Computed values

With collision theory for hard spheres 5 Å across, we obtain for the gas-phase insertion MoF5 + SiCl2 → Mo(SiCl2F)F4 (remark: not checked against measurements; no saddle was found, and the real rate may be far lower; may be far slower at low pressure) a log10 of an upper bound on the rate constant in cm³ molecule⁻¹ s⁻¹ (100 °C, high-pressure limit) of -9.6, a log10 of an upper bound on the rate constant in cm³ molecule⁻¹ s⁻¹ (200 °C, high-pressure limit) of -9.5, a log10 of an upper bound on the rate constant in cm³ molecule⁻¹ s⁻¹ (300 °C, high-pressure limit) of -9.5 and a log10 of an upper bound on the rate constant in cm³ molecule⁻¹ s⁻¹ (400 °C, high-pressure limit) of -9.4.
Calculations on an O atom (bonded to 1 In and 2 Ga at 1.84 to 2.14 Å) in a-InGaZnO (In:Ga:Zn = 1:3:2) (pristine structure from quench run 7) with HSE06 on r²SCAN geometries (remark: such values missed their lab check; a learned potential made the glass) yield a quadrupole coupling C_Q of ¹⁷O of 5.21 MHz.
Calculations on tmeda adsorbed on Si-terminated CoSi2(111) (tmeda: tetramethylethylenediamine) with rev-vdW-DF2 yield a zero-point energy change on adsorption of 0.1 eV, a net Bader charge on the adsorbate of 0.00 e, a work function change on adsorption (one adsorbate per 1.12 nm²) of -1.93 eV and a highest harmonic wavenumber of the adsorbate of 3040 cm-1.
With B3LYP-D4/C-PCM, we obtain for the second intermediate in the aqueous cleavage of the Si-N bond of Si(CH2SiH3)(OH)2-NHSiH3 (a cluster model of SiCN) by water (helped by H3PO4) (3 further explicit waters, etchant at 1 mol/L, associative path; at this point: adduct) a Si-N distance (bond to the leaving group) of 2.120 Å.
Calculations on the gas-phase dissociative electron attachment e⁻ + BBr3(PMe3) → BBr2(PMe3)⁻ + Br with ωB97M-V//ωB97X-D3(BJ) (remark: not checked against measurements) yield a thermochemical threshold energy at 0 K of 3.45 eV.
With LAK on r²SCAN geometries, we obtain for an In atom (bonded to 6 O; 2.80 Å from the defect) at interstitial H (charge -1; as H on metal; nearest metals In at 1.8 Å, Zn at 1.9 Å, In at 2.5 Å, In at 2.8 Å and Zn at 2.8 Å) in amorphous In-Zn oxide (In:Zn = 1:1) (remark: such values missed their lab check, which had only other elements; a learned potential made the glass; usually not the lowest form at this charge) a quadrupole coupling C_Q of ¹¹⁵In of 155 MHz.
Calculations on gaseous Zr(C5H4tBu)2Cl2 (from the crystal with space group P21, 2 formula units per primitive cell, hypothetical packing copied from the Ti analogue) with rev-vdW-DF2 yield a dipole moment of 3.49 D, a mean Zr-Cl bond length of 2.430 Å and a mean Zr-C bond length of 2.546 Å.
Calculations on an aluminum interstitial in β-silicon nitride with DD-RSH-CAM (remark: a lower state may be missing; the guest may have taken a host atom's site; this method missed its lab check on levels) yield a zero phonon line (hole capture at charge 0) of 3.81 eV, a relaxation energy (hole capture at charge 0) of 1.09 eV, a mean phonon energy (hole capture at charge 0) of 54 meV, a lower bound on the Huang Rhys factor (hole capture at charge 0) of 20.4, a classical barrier to nonradiative capture (hole capture at charge 0) of 1.69 eV and an emission peak if radiative (hole capture at charge 0) of 2.72 eV.
Calculations on an erbium-on-silicon substitution in sinoite (disilicon dinitride oxide) with DD-RSH-CAM (remark: the carriers may be the host's own; a charge may not be stable; this method missed its lab check) yield a highest stable charge of 3 e.
Calculations on the Si-N bond-breaking reaction in wet etching of silicon nitride (modeled as a SiF3-NHSiH3 cluster) by aqueous HF2⁻ with NH4⁺ (3 more waters included explicitly, 1 mol dm⁻³ etchant with its components already associated, proceeds associatively) with PBE0-D3(BJ)/SMD//B3LYP-D4 (remark: this method missed its lab check; rough, as its top isn't a saddle; ωB97M-V's Si-N barriers are far below those from measured etch rates) yield a Gibbs energy barrier at 25 °C (largest rise from the reactants or any minimum reached first) of 32.2 kJ/mol and a log10 of the Eyring rate per bond in s⁻¹ (25 °C, 1 mol/L of preassociated etchant) of 7.2.
With rev-vdW-DF2, we obtain for the band of the N-C stretch of CH3 bonded to N (mixed with the N-C stretch of CH2 bonded to C and N; skeletal bend at Hf bonded to five N; the higher in wavenumber of 2 such; one mode per cell) at the reacting site after the step N-H* + Hf(NEtMe)4 → N-Hf(NEtMe)3* + HNEtMe on (101) surface of α-cristobalite SiO2 with 4.9 NH2 groups per nm² (supercell cross-section 1.6 nm²) (remark: not checked against measurements; one of several forms of this termination; the product may have lower forms) an infrared intensity (per cell, field normal to the surface) of 4.9 km/mol.
Calculations on the gas-phase dissociative ionization e⁻ + Mn(EtCp) → Mn⁺ + EtCp + 2 e⁻ with ωB97M-V//ωB97X-D3(BJ) (remark: not checked against measurements) yield a thermochemical threshold energy at 0 K of 9.65 eV.
With ωB97X-D3(BJ), we obtain for the transition state of the gas-phase ligand exchange MoOCl4 + SiH2Cl2 → MoH(O)Cl3 + SiHCl3 (singlet path) a Mo-Cl distance (breaking bond) of 2.54 Å, a Mo-Cl Mayer bond order (breaking bond) of 0.62, a Si-H distance (breaking bond) of 1.58 Å, a Si-H Mayer bond order (breaking bond) of 0.50, a Mo-H distance (forming bond) of 1.83 Å and a Mo-H Mayer bond order (forming bond) of 0.40.
Calculations on tetraisopropoxohafnium adsorbed on bare Ru(0001) (1.57 nm² cell) with r²SCAN+rVV10 yield a shortest distance from the molecule's Hf to the surface's Ru of 2.63 Å, a shortest distance from the molecule's O to the surface's Ru of 2.14 Å, an elongation of the molecule's most stretched Hf-O bond on adsorption of 12 % and a net Bader charge of the adsorbed molecule of -0.18 e.
Calculations on the reaction MoO2Br2 → MoO2Br* + Br* (opening one of the surface's Si-Si bonds) on Si(100) (2×1) reconstructed surface with every dimer atom capped by one H (surface cell area 1.18 nm², p = 10 Pa) with transition-state theory on HSE06-D3(BJ)//r²SCAN+rVV10 (remark: r2SCAN+rVV10 missed its lab check on sticking probabilities; a lower path may exist; the product can fall back, so it assumes a further step that takes 1 s; with estimated vibrations) yield a log10 of the net rate per site in s⁻¹, ignoring competing reactions (150 °C) of -15.1, a log10 of the net rate per site in s⁻¹, ignoring competing reactions (250 °C) of -13.2, a log10 of the net rate per site in s⁻¹, ignoring competing reactions (350 °C) of -13.2 and a log10 of the net rate per site in s⁻¹, ignoring competing reactions (450 °C) of -13.2.
With B3LYP-D4/C-PCM, we obtain for the first transition state in the aqueous cleavage of the Ge-N bond of Ge(OH)3-NHGeH3 (a cluster model of germanium oxynitride) by H3PO4 (3 further explicit waters, etchant at 1 mol/L, associative path; at this point: Ge-O forms) a Ge-N distance (bond to the leaving group) of 1.925 Å, a magnitude of the imaginary frequency of 61 cm-1, a Ge-O distance (forming bond) of 2.911 Å and an angle between the forming bond and the bond to the leaving group of 166 degrees.
Calculations on the reaction O-H* + Ta(NtBu)(NEt2)3 → O-Ta(NtBu)(NEt2)2* + HNEt2 (first ligand exchange) on a-InGaZnO4 with 6.9 OH/nm² (periodic surface cell, 1.16 nm²) with r²SCAN+rVV10 (remark: one patch of a glass that a learned potential made) yield a zero-point correction to the adsorption energy before reaction of 0.00 eV and a zero-point correction to the reaction energy (from the separated reactants to the separated products) of 0.04 eV.
With HSE06 ΔSCF on r²SCAN geometries, we obtain for an O atom (neighbours Zn at 2.03 Å (which has 4 O), Zn at 2.06 Å (4 O), Zn at 2.11 Å (5 O), In at 2.38 Å (6 O)) in amorphous oxide of In and Zn in the atomic ratio 1:2 (pristine structure from quench run 1) (remark: not checked against measurements; a learned potential made the glass) a core-level O 1s binding-energy shift (relative to its element's mean in the defect-free film) of 0.08 eV.
Calculations on the reaction Cu* + 2 Cl* + C2H6(g) → Cu vacancy + CuCl(C2H5)(g) + HCl(g) at a top Cu atom (originally bonded to 4 Cl) on (001)-oriented CuCl2 surface (1.67 nm^2 surface supercell) with rev-vdW-DF2//r²SCAN+rVV10 (remark: r2SCAN+rVV10 missed its lab check on which materials etch; a lower magnetic state may exist; its electronic state is in doubt) yield an overall reaction energy per atom removed of 4.07 eV.
Calculations on the gas-phase protolysis Ir(EtCp)(cod) + HCOOH → Ir(HCOO)(cod) + EtCpH (EtCpH: 1-ethylcyclopentadiene, cod: 1,5-cyclooctadiene) with ωB97X-D3(BJ) yield a Ir-C distance (reacting bond in the first reactant) of 2.21 Å, a Ir-C Mayer bond order (reacting bond in the first reactant) of 1.95, a Hirshfeld charge on the Ir in the first reactant of 0.19 e, a H-O distance (reacting bond in the second reactant) of 0.97 Å and a H-O Mayer bond order (reacting bond in the second reactant) of 0.95.
With LC-ωPBE-D3(BJ)/SMD//B3LYP-D4, we obtain for HF-mediated Si–N bond cleavage in the Si(NH2)(OH)2-NHSiH3 cluster model of SiN_x in water (3 added explicit waters, c(etchant) = 1 mol/L, along the associative path) (remark: this method missed its lab check; the change with temperature is unreliable; probably overstates the barrier, as another protonated group would leave first; ωB97M-V's Si-N barriers are far below those from measured etch rates) a log10 of the Eyring rate per bond in s⁻¹ (80 °C, 1 mol/L of etchant) of 4.2.
With LAK on r²SCAN geometries, we obtain for a Ga atom (bonded to 4 O at 1.82 to 1.90 Å) in amorphous In-Ga oxide (In:Ga = 2:1) (defect-free, quenched sample 2) (remark: such values missed their lab check; a learned potential made the glass) a quadrupole coupling C_Q of ⁷¹Ga of 16.7 MHz.
Calculations on tetrakis(dimethylamido)molybdenum adsorbed on a full inhibitor layer of (dimethylamino)trimethylsilane (bound by SiMe3(NMe2) + H* → SiC3H9* + C2H7N; 2.7 per nm²), less one molecule per cell, on amorphous Al2O3 with 7.2 OH per nm² (1.11 nm² cell, gas at 10 Pa) with transition-state theory on rev-vdW-DF2//r²SCAN+rVV10 (remark: not checked against measurements; one patch of a glass that a learned potential made; the slab has a lower form; with estimated vibrations) yield a log10 of the equilibrium fractional coverage by the intact molecule, ignoring reactions (250 °C) of -8.1.
Calculations on atomic F adsorbed on hydroxylated bixbyite In2O3(111), with 3.4 bridging OH per nm² (coverage 0.56 per nm²) with rev-vdW-DF2//r²SCAN+rVV10 (remark: not checked against measurements; the gap nearly closes, so it's sensitive to the cell and method) yield an adsorption energy (negative if bound) of -2.61 eV and an adsorption energy (against half a free F2 molecule) of -1.43 eV.
Calculations on a N3≡Ga• dangling bond near the Al2O3/Al0.25Ga0.75N(0001) interface (0.9 Å into the Al0.25Ga0.75N from interface 1, the Ga face, (0001), of Al0.25Ga0.75N against Al2O3, total charge 0, reaction: Ga-H + H′2 → Ga-H′ + HH′) with HSE06 + transition-state theory with a kT/h prefactor (remark: one path at one site in one model; not checked against measurements) yield a log10 of the zero-point-corrected forward rate per second (at 125 °C) of -0.7, a log10 of the zero-point-corrected forward rate per second (at 400 °C) of 5.1, a log10 of the zero-point-corrected reverse rate per second (at 125 °C) of -5.2 and a log10 of the zero-point-corrected reverse rate per second (at 400 °C) of 2.4.
With r²SCAN molecular dynamics, we obtain for one impact of a neutral 14.3 eV Xe atom on adsorbate-free Pt(111) (incidence angle 45° from the surface normal, impact parameters 1.69 and 0.41 Å to two top-layer Pt atoms, slab at 0 K, depth measured from the topmost host atom, positive inward) (remark: one trajectory, not a mean) a kinetic energy of the slab (at 1.3 fs) of 0.00 eV, a kinetic energy of the slab (at 16.5 fs) of 0.00 eV, a kinetic energy of the slab (at 30.6 fs) of 0.00 eV, a kinetic energy of the slab (at 44.8 fs) of 0.00 eV, a kinetic energy of the slab (at 59 fs) of 0.01 eV and a kinetic energy of the slab (at 74.2 fs) of 0.41 eV.
Calculations on wurtzite GaN containing 33.3 at.% yttrium relative to total cations (uniform switching path through layered-hexagonal, (0001) film, ε_biax = +1%, one quasirandom Ga32Y16N48 cell) with DFT-LDA (remark: the same calculation in r2SCAN+rVV10 missed its lab check; real films switch at far lower fields) yield an intrinsic coercive field from the path's steepest slope (forward) of 25.3 MV/cm and an intrinsic coercive field from the path's steepest slope (backward) of 25.5 MV/cm.
Calculations on an O atom (bonded to 3 Ga at 1.80 to 2.02 Å) in amorphous Ga2O3 (pristine structure from quench run 1) with r²SCAN with semicore states (remark: such values missed their lab check; a learned potential made the glass; the sign means little, as η is near 1) yield a quadrupole coupling C_Q of ¹⁷O of 5.31 MHz.
Calculations on a surface Ti atom (bonded to 6 O; 3.6 Å below the surface's top heavy atom; one of 4 alike) of hydroxylated tetragonal SrTiO3(001), SrO-ended, with 3.3 OH that bridge two Sr and 3.3 lattice OH per nm² with r²SCAN ΔSCF on r²SCAN+rVV10 geometries (remark: its lab check passed, but had no case like this; the real surface's full reconstruction is left out; the surface is metastable, as it has a lower form; its calibration, in a metal, may not carry over; less sure for a transition metal in a compound) yield a core-level Ti 2p3/2 binding energy (from the vacuum level, calibrated to one measured line) of 460.59 eV.
With PBE0-D3(BJ)//ωB97X-D3(BJ), we obtain for the gas-phase dissociative ionization e⁻ + Ru(NH3) → Ru⁺ + NH3 + 2 e⁻ (remark: not checked against measurements; a ground state's spin is unsure; an atom's spin-orbit lowering may be too small) a thermochemical threshold energy at 0 K of 7.72 eV.
Calculations on A15 Mo3Ga (Pm-3n) (r2SCAN structure) with LAK + Boltzmann transport with a constant mean free path (remark: the same calculation in r2SCAN missed its lab check) yield an ordinary weak-field Hall coefficient at 295 K (negative if electron-like) of -2.24 ×10⁻¹⁰ m³/C.
Calculations on HfO2 (polar orthorhombic Pca2₁) doped with Mn on 9.38% of the cation sublattice and charge-balanced by vacancies on 4.69% of O sites (stress-free, Hf29Mn3O61 SQS supercell, one configuration) with r²SCAN+rVV10 (remark: the polar phase is strongly distorted; linear only in small fields) yield a mean static permittivity (at fixed strain) of 28.8, a static permittivity along the long axis a (at fixed strain) of 20.4, a static permittivity along b (at fixed strain) of 25.1 and a static permittivity along the polar axis c (at fixed strain) of 41.0.